[r2SCAN+rVV10] NaMnScTe3 (space group Cmcm): b-axis hole effective mass = 0.54 mₑ, a-axis hole mass m_h,a = 1.4 mₑ, effective hole mass along the crystallographic c axis = 2.3 mₑ